DFT results

compound, space group, system, theory, result
HfZr5GaSb2, Amm2, -3% biaxial strain in the (001) plane, AM05, DOS within ~0.2 eV of E_F 0.349 states/eV per atom
Fe5PtPd3Ni, P4mm, -1% biaxial strain in the (100) plane, DFT-PBEsol, DOS within ~0.2 eV of E_F 0.703 states/eV per atom; spin polarization around the Fermi energy -55.31 %; largest single-site spin moment (m_max) 2.850 μB; energy relative to the unstrained structure 3.577 meV per atom; mean in-plane stress σ_∥ (positive = tensile) -4.434 GPa
Cu2SnTe3, Imm2, at 3 GPa, v2-sregTM, DOS within ~0.2 eV of E_F 0.084 states/eV per atom
cubic perovskite barium bismuth oxide, -, -, MN12-SX, DOS within ~0.2 eV of E_F 0.122 states/eV per atom
TaMo2B2, P4/mbm, +1.6% biaxial strain in the (001) plane, HISS, DOS within ~0.2 eV of E_F 0.380 states/eV per atom; mean in-plane stress σ_∥ (positive = tensile) 10.79 GPa
Zr2GeAs3, P-4m2, -, r2SCAN+rVV10, DOS within ~0.2 eV of E_F 0.304 states/eV per atom
Y2Ga2Ge2N, I4/mmm, -, DFT (r2SCAN), DOS within ~0.2 eV of E_F 0.316 states/eV per atom
SrPd2GeP, I4mm, -, DFT (LDA), DOS within ~0.2 eV of E_F 0.468 states/eV per atom
Ru2CoNiAl4, P4/mmm, -, hybrid DFT (HSE06), DOS within ~0.2 eV of E_F 0.250 states/eV per atom
Pb2SnZnTe4, P4/mmm, -, vdW-DF-C09, DOS within ~0.2 eV of E_F 0.199 states/eV per atom
NpSe, Pm-3m, -, DFT-PBEsol, DOS within ~0.2 eV of E_F 2.715 states/eV per atom; mean Fermi velocity ⟨v_F⟩ 1.317 10⁵ m/s; spin polarization around the Fermi energy 86.88 %; arithmetic mean of the Voigt and Reuss shear moduli 50.06 GPa; modulus of elasticity (Hill average) 127.7 GPa; elastic constant C11 155.6 GPa
RbPdF6, R-3m, -, DFT (r2SCAN), DOS within ~0.2 eV of E_F 1.301 states/eV per atom
TlPdF3, Pm-3m, -, hybrid DFT (HSE06), DOS within ~0.2 eV of E_F 0.239 states/eV per atom; elastic constant C11 71.77 GPa; elastic constant C12 80.09 GPa; elastic constant C44 17.00 GPa
LaIr2GeSi, I4mm, -, DFT-PBEsol, DOS within ~0.2 eV of E_F 0.386 states/eV per atom; arithmetic mean of the Voigt and Reuss shear moduli 98.81 GPa; modulus of elasticity (Hill average) 244.6 GPa; elastic constant C11 292.2 GPa; elastic constant C12 125.1 GPa; elastic constant C13 92.75 GPa
Ta8Ni, I4/mmm, -, AM05, DOS within ~0.2 eV of E_F 0.877 states/eV per atom
Sc5P4S, I4/mmm, at 3 GPa, DFT (r2SCAN), DOS within ~0.2 eV of E_F 0.187 states/eV per atom
AgCu3In3, I4mm, -, DFT-PBEsol, DOS within ~0.2 eV of E_F 0.347 states/eV per atom
TaW2S2Se4, P3m1, -, rVV10, DOS within ~0.2 eV of E_F 0.347 states/eV per atom
Mn2Co4AlSn, R-3m, -, DFT (r2SCAN), DOS within ~0.2 eV of E_F 0.533 states/eV per atom; spin polarization around the Fermi energy 20.10 %; arithmetic mean of the Voigt and Reuss shear moduli 102.8 GPa; modulus of elasticity (Hill average) 258.6 GPa; elastic constant C11 343.1 GPa; elastic constant C12 108.7 GPa
InSnCrH6, P-6m2, -, rVV10, DOS within ~0.2 eV of E_F 0.114 states/eV per atom; spin polarization around the Fermi energy -88.65 %; largest single-site spin moment (m_max) 0.739 μB
Sr2Cu3O5, Immm, -2.25% biaxial strain in the (001) plane, DFT-PBEsol, DOS within ~0.2 eV of E_F 0.467 states/eV per atom; mean in-plane stress σ_∥ (positive = tensile) -5.010 GPa
WRuCoAl, Pmmm, -, hybrid DFT (HSE06), DOS within ~0.2 eV of E_F 0.211 states/eV per atom; spin polarization around the Fermi energy 42.98 %; arithmetic mean of the Voigt and Reuss shear moduli 131.9 GPa; modulus of elasticity (Hill average) 334.3 GPa; largest single-site spin moment (m_max) 1.781 μB; ν_VRH 0.268
Co3Pt4Cu, P4/mmm, -, DFT-PBEsol, DOS within ~0.2 eV of E_F 0.961 states/eV per atom; spin polarization around the Fermi energy -56.33 %; arithmetic mean of the Voigt and Reuss shear moduli 111.5 GPa; modulus of elasticity (Hill average) 290.2 GPa; elastic constant C11 447.4 GPa; elastic constant C12 115.5 GPa
La4Au3Li, Pmm2, on the lattice of La4Au3Zn, hybrid DFT (HSE06), DOS within ~0.2 eV of E_F 0.691 states/eV per atom